Calculated properties

With r2SCAN+rVV10, we obtain for the etch step *NH + HBr(g) → Br (on 3 Mo) + *NH-H (HBr splitting its H-Br bond; once the site has reacted with 1 HBr) on clean (001) facet of β-Mo2N (periodic surface cell, 1.44 nm² in area) (remark: not checked against measurements; a barrierless path may exist; a higher saddle may lie on the way; a lower path may exist; r2SCAN+rVV10's magnetism here may be an artefact; the saddle covers only a later part of the step; the surface is metastable, as it has a lower form) a forward activation energy, relative to the initial state (IS) of 1.45 eV and an energy of the TS referenced to the separated reactants of -1.53 eV.

With optB88-vdW//rev-vdW-DF2, we obtain for the reaction CH3C(CH)C(CH2)CH3* → CH3C(CH)C(CH)CH3* + H* on Al/Ru-terminated RuAl(110) (remark: not checked against measurements) a surface reaction energy ΔE, each adsorbate in its own cell of -0.18 eV.

Calculations on a Cl atom (bonded to B; one of 3 alike) of intact adsorbed BCl3 on amorphous Si2N2O terminated with 1.7 NH2, 3.4 OH and 3.4 NH per nm² (surface coverage 0.85 nm⁻²) with r2SCAN on r2SCAN+rVV10 geometries (remark: one small patch, and a learned potential made the glass; the surface is metastable, as it has a lower form; a bond of the surface opens) yield a Bader atomic charge q(Cl) in the electronic ground state of -0.73 e, a Bader charge on Cl in the core-hole state, including the charge of the hole of 0.02 e, a screening electrons gained by the adsorbate with the core hole (Bader count, which overstates charge transfer) of 0.12 and a full span of initial-state Cl 2p3/2 XPS shifts within the set of like atoms (highest − lowest) of 0.25 eV.

Calculations on the reaction Co(acac)3* → Co(acac)2* + acac* on Si-terminated CoSi2(111) precovered with 6.1 H per nm² (1.49 nm² cell, acac: acetylacetonate) with harmonic transition-state theory on rev-vdW-DF2 (remark: this method missed its lab check on clean surfaces' barriers; DFT didn't follow the whole path; may be too fast, as any rise to the separated fragments isn't counted) yield a log10 k_fwd (s⁻¹) at 200 °C of 4.4, a log10 k_fwd (s⁻¹) at 300 °C of 6.1, a log10 k_fwd (s⁻¹) at 400 °C of 7.4 and a log10 of the reactive sticking probability at 300 °C, assuming no blocking by the layer of -9.2.

With RPBE on rescaled r2SCAN geometries, we obtain for interstitial P in TiN (space group Fm-3m) (P takes a site of N and pushes that atom out, under 1 bar each of PH3 and H2, if no compound forms) (remark: not checked against measurements; the small cell strains the interstitial, raising its energy) a log₁₀ solubility of P (P/host atomic ratio) at 100 °C of -105.2, a log₁₀ solubility of P (P/host atomic ratio) at 400 °C of -57.8 and a log₁₀ solubility of P (P/host atomic ratio) at 800 °C of -35.7.

With r2SCAN ΔSCF on r2SCAN+rVV10 geometries, we obtain for an N atom (in CH6AlN2; bonded to 2 H and N; accepting an H bond from N) of the adsorbed product of the step N-AlMe2* + N2H4 → N-AlMe(NHNH2)* + CH4 (earlier: AlMe3 monomer binds at N-H and loses Me as CH4) on AlN(10-10) with one NH2 on each surface Al atom and one H on each surface N atom (surface coverage 1.08 nm⁻²) (remark: not checked against measurements; the product may have lower forms) a N 1s core-level shift (CLS) from the line of N with bonds to 2 H and to N in gas-phase N2H4 of -1.84 eV, an initial-state N 1s CLS vs. N with 2 H and one N as nearest neighbors in N2H4 vapor of -0.20 eV and a relaxation contribution to the N 1s chemical shift, referenced to nitrogen bonded to 2 H and one N in the free N2H4 molecule of -1.64 eV.

With r2SCAN+rVV10, we obtain for the removal of one surface atom as NO(g) on initially clean ZrN(100) after adsorption of 28.6 O atoms per nm² (periodic surface cell, 0.84 nm² in area) (remark: not checked against measurements; a rebuilt layer, which a real surface needn't reach; an upper bound; its electronic state is in doubt; the slab may be too thin) a removal energy of the most easily removed site found, with surface species providing any ligands of 6.13 eV.

Calculations on C2H6 adsorbed on amorphous Al2O3 (F: 7.2 nm⁻²) (adsorbed as the whole molecule, 0.90 per square nanometre) with r2SCAN+rVV10 (remark: one small patch, and a learned potential made the glass; the surface is metastable, as it has a lower form) yield a shortest nonbonded H···Al distance between adsorbate H and surface Al of 2.24 angstrom, a largest change in d(C–H) from the free to the adsorbed molecule of 0.012 angstrom and a largest C-C bond length change upon adsorption of 0.000 angstrom.

With r2SCAN on r2SCAN+rVV10 geometries, we obtain for reacted NO (turned into CH3NO (with CH3 from the slab, on Si)) on non-crystalline SiO2 carrying 4.1 Si-CH3 terminations per nm² of surface (surface coverage 0.69 nm⁻²) (remark: one small patch, and a learned potential made the glass; other products may be lower) a ΔVL on adsorption with respect to the adsorbate-free substrate of -0.05 eV.

Calculations on a C atom (bonded to 3 H and N; C-N 1.46 Å; one of 5 alike) of intact adsorbed SiH(NMe2)3 on bare TiSi2 (001) substrate (C54 phase) (surface coverage 0.64 nm⁻²) with r2SCAN ΔSCF on r2SCAN+rVV10 geometries (remark: not checked against measurements; the thin slab distorts; the surface is metastable, as it has a lower form) yield an initial-state part of the C 1s shift (relative to C bonded to 3 H and N in gaseous SiH(NMe2)3, after adding the adsorbate-free surface's work function) of 0.83 eV.

With GGA-PBEsol, we obtain for an individual Sn atom on an uncovered MgO(100) substrate (remark: the same calculation in r2SCAN+rVV10 missed its lab check on metal adatoms) an adsorption energy referenced to the isolated gas-phase atom (negative if bound) of -1.396 eV.

Calculations on a free-standing (100) slab of antipolar orthorhombic (Pbca) Hf0.5Zr0.5O2 with 6 cation layers (indices based on a 10.0 × 5.2 × 5.1 Å unit cell, layered Hf/Zr ordering, 3 adsorbed H2O per face, 27 Å² surface cell) with HSE06 on r2SCAN+rVV10 geometries (remark: not checked against measurements; the bare film is only metastable; some molecules are loosely bound and turn easily; sensitive to the arrangement of H) yield an ionisation potential shift relative to the clean slab (measured from the bulk valence band maximum, averaged over the two faces) of -1.27 eV.

With r²SCAN, we obtain for an O atom (bonded to 3 Ga; 3.05 Å from the defect) at an O vacancy holding one H (charge -1; as H on metal; the missing O was bonded to 2 Ga; nearest metals Ga at 1.9 Å, Ga at 2.3 Å, Zn at 2.6 Å, Ga at 2.9 Å and Zn at 3.0 Å) in amorphous multicomponent oxide with In, Ga and Zn cations in a mole ratio of 1:4:1 (remark: not checked against measurements; a learned potential made the glass; metals trap two of the electrons, and in HSE06 such forms are almost never as stable as charge +1; without the cell's charged background, about 0.2 eV higher per unit of positive charge; with the core hole its sign may differ) an initial-state oxygen 1s core-electron binding energy minus its mean value in the film without defects of -0.28 eV and an O 1s binding energy shift in the initial-state approximation, relative to the same atom without the defect of -0.29 eV.

With HSE06-D3(BJ)//r2SCAN+rVV10, we obtain for the etch step (*Ge)(*GeH)2GeH + NF2(g) → (*Ge)(*GeH)2Ge• + NHF2(g) (NF2• taking H) on Ge(110), with one H on each top Ge atom (1.36 nm² cell) (remark: its k-points omit Γ, so the gap may be too wide) an E_LUMO of the reacted slab (E_vac = 0, any gas product removed) of -3.89 eV.

With transition-state theory with Eckart tunneling on PW6B95-D3(BJ)//ωB97X-D3(BJ), we obtain for the gas-phase protolysis Pt(CH3)2(cod) + CH3CH2OH → Pt(CH3CH2O)(CH3)(cod) + CH4 (cod: 1,5-cyclooctadiene) (remark: the same calculation in ωB97M-V missed its lab check on rates) a log10 k at 100 °C (high-pressure limit, k in cm³ molecule⁻¹ s⁻¹) of -32.6, a log10 k at 200 °C (high-pressure limit, k in cm³ molecule⁻¹ s⁻¹) of -29.2, a log10 k at 300 °C (high-pressure limit, k in cm³ molecule⁻¹ s⁻¹) of -26.8 and a log10 k at 400 °C (high-pressure limit, k in cm³ molecule⁻¹ s⁻¹) of -25.2.

With GGA-PBEsol, we obtain for the band of the O-H stretch of weakly hydrogen-bonded OH bonded to two Hf (one mode per cell) at the reacting site after the step O-H* + SiH3(NSi2H6) → O-SiH3* + disilazane on hydroxylated monoclinic HfO2(-111) slab carrying 2.3 bridging and 2.3 terminal OH groups per square nanometer (computational cell 1.3 nm² in area) (remark: such values missed their lab check in r2SCAN+rVV10; the product may have lower forms) a harmonic frequency of 3408 cm-1.

With transition-state theory on r2SCAN+rVV10 with rev-vdW-DF2's prefactor, we obtain for a single adsorbed vanadium atom on bare (0001)-oriented theta-TaN terminated by its tantalum plane (remark: this method missed its lab check on barriers; the slab's magnetism may be an artefact) a hopping rate per path in the easiest direction at 25 °C of 9e+09 s⁻¹, a hopping rate per path in the easiest direction at 100 °C of 2.7e+10 s⁻¹ and a hopping rate per path in the easiest direction at 250 °C of 9.2e+10 s⁻¹.

With r²SCAN, we obtain for a vacant oxygen site near the boundary between amorphous Al2O3 and the (-201) face of β-phase Ga2O3 (site with 3 Ga nearest neighbours, 3.3 Å into β-Ga2O3 from interface 1) (remark: one site in one model; a metastable level in HSE06; the same calculation in HSE06 missed its lab check) a (+2/+1) charge transition level above the VBM of β-Ga2O3 of 2.27 eV and a (+1/0) charge transition level above the VBM of β-Ga2O3 of 1.99 eV.

With r²SCAN, we obtain for the C_O-Mo_In complex in cubic indium(III) oxide (charge +3, on the In site with 6 O at 2.18 Å, atom: O with 1 C at 1.34 Å and 2 In at 2.19 to 2.45 Å, 1.3 Å from the defect) a ground-state q_Bader(O) of -1.26 e and a Bader charge difference Δq of O (defective minus pristine crystal) of 0.03 e.

With RPBE//rev-vdW-DF2, we obtain for SiHI2 on Si-terminated tetragonal MoSi2(112) in the presence of preadsorbed chlorine (8.1 × 10¹⁴ atoms/cm²) (slab area 1.24 × 10⁻¹⁴ cm² per cell) (remark: the same calculation in rev-vdW-DF2 missed its lab check on clean surfaces; the surface itself rearranges; the layer rearranges into a higher form than its reference, and a lower one may exist; an adsorbed state may be short-lived; the layer has a lower arrangement that the search missed; may include a further rebuilding of the surface) a change in adsorption energy relative to the clean surface (positive = weaker binding) of 2.30 eV.

With r²SCAN, we obtain for Si on Al's site next to a vacancy of As in zinc-blende AlAs (space group F-43m) (in its lowest form at each charge) (remark: not checked against measurements) a relaxation volume in charge state 0 of -22.4 Å³, a slope of the defect formation energy versus biaxial strain in the (001) plane (tensile positive) for charge state 0 of 111 meV/%, a rate of change of the formation energy with uniaxial-stress tensile strain along [110], q = 0, lowest value over orientations of -4 meV/% and a dE_f/dε for uniaxial stress ∥ [110] (ε > 0 in tension, q = 0, max. over orientations) of 114 meV/%.

With rev-vdW-DF2 with HSE06 band edges, we obtain for the point defect Ge_Sb in BiSbTe3 (space group #10) (ordered alloy, chemical potentials referenced to the elemental phases) (remark: an unsure finite-size correction; not checked against measurements) a formation energy with the Fermi level at midgap of -0.01 eV and a most stable charge state with the Fermi level at midgap of -1 e.

With r2SCAN-D4//PBE0-D3(BJ), we obtain for the gas-phase reaction CH2CCHCHCHCCH → CHCCHCCHCCH + H2 (remark: not checked against measurements) an enthalpy change for the reaction at 298 K of 218.7 kJ mol⁻¹.

With B3LYP-D4/C-PCM with no outer waters, we obtain for Co(C10H13N2O8)(H2O)⁻ (aq) (distorted octahedral, quartet, ligand bound by 2 amine N and 3 carboxyl O, protonated at carboxyl O; ligand, in any protonation state: ethylenediaminetetraacetate) a shortest cobalt–carboxyl oxygen bond length of 2.055 angstrom, a longest bond distance between Co and a carboxyl O of the ligand of 2.098 angstrom, a shortest amine N–Co bond of 2.166 angstrom, a longest Co–N_am bond length of 2.319 angstrom and a Co–OH₂ distance of 2.130 angstrom.

With binary-encounter-Bethe (BEB) theory on G0W0 levels//ωB97X-D3(BJ), we obtain for gaseous ClF (name: chlorine monofluoride) (remark: not checked against measurements) an electron-impact TICS at 15 eV of 0.289 Å², an electron-impact TICS at 20 eV of 1.02 Å², an electron-impact TICS at 30 eV of 2.37 Å², an electron-impact TICS at 50 eV of 3.73 Å², an electron-impact TICS at 70 eV of 4.18 Å² and an electron-impact TICS at 100 eV of 4.27 Å².

Calculations on Sc on Zn's site in ZnTe (space group F-43m) (net spin 0 μB at charge +1 and 1 μB at charge 0) with r²SCAN (remark: this method missed its lab check) yield a donor level (0/+1) above Ev of 1.51 eV and a donor ionization energy (0/+1) of 0.29 eV.

With r2SCAN+rVV10, we obtain for the etch step F2(g) → 2 F (together on the site's own Si), with the surface's Ge-Si and Si-H parted, and Ge-H formed (the first reaction of F2 near the Si-Ge dimer bond of (*Ge)2(*GeH)SiH) on Si0.5Ge0.5(100)-(2×1), with one H on each dimer atom (near the site: one Ge atom starts bonded to H at 1.54, Si at 2.40, Si at 2.41, Si at 2.44 Å, 1.22 nm² cell) (remark: one random arrangement of the alloy; other bonds change too) a ΔZPE of reaction (separated reactants → product) of 0.06 eV.

Calculations on the Be_Ga-Zr_Ga complex in monoclinic gallium(III) oxide (defect charge 0, Ga sites with CN = 4 (host Ga–O 1.84–1.87 Å) and CN = 6 (host Ga–O 1.94–2.08 Å)) with r²SCAN (remark: such values missed their lab check, which had only other elements) yield a Ga 2p EB(defective) − EB(pristine) in the initial-state picture for an atom 4.7 Å from the defect centre of -0.15 eV.

With r2SCAN+rVV10, we obtain for the removal of one surface atom as GaBr3(g) on initially bare GaN(10-10) after substitution of 3.0 N per nm², each by 3 Br (periodic surface cell, 0.99 nm² in area) (remark: not checked against measurements; a rebuilt layer, which a real surface needn't reach; an upper bound) a removal energy of the most easily removed site found, with surface species providing any ligands of 2.85 eV.

With RPBE on rescaled rev-vdW-DF2 geometries, we obtain for substitutional Sb at the Si site 0.4 Å below the Sc-terminated ScSi(010) surface (axes labelled so that c < a < b, relaxed Sb sits off its lattice site) (remark: the same calculation in rev-vdW-DF2 missed its lab check on pure metals; run without spin, though it may be magnetic) a substitution energy of Sb for Si (Sb referenced to gas-phase SbH3 minus 3/2 H2, Si to solid Si) of -1.12 eV.

Calculations on an Al vacancy near the interface of a SiO2 layer on the polar faces of Al0.25Ga0.75N (depth 5.9 Å into Al0.25Ga0.75N from interface 1 (metal-face Al0.25Ga0.75N(0001)/SiO2 interface), bonded to 4 N) with HSE (remark: one site in one model; a metastable level; the defect moves or rebonds away from this site; not converged with the cell's size; an unsure charge correction; this method missed its lab check; includes rebonding) yield a vertical CTL from q = +3 to q = +2 with respect to the Al0.25Ga0.75N VBM of 2.31 eV, a relaxation energy after the vertical transition from charge +3 to +2 of 1.18 eV, a vertical CTL from q = +2 to q = +3 with respect to the Al0.25Ga0.75N VBM of 0.05 eV, a relaxation energy after the vertical transition from charge +2 to +3 of 1.07 eV and a mass-weighted distortion ΔQ (+3/+2) of 4.1 amu^½ Å.

With HSE, we obtain for the point defect Pd_B in cubic boron arsenide (space group #216) a highest stable defect charge state of 1 e and a lower limit of the stable charge states of -1 e.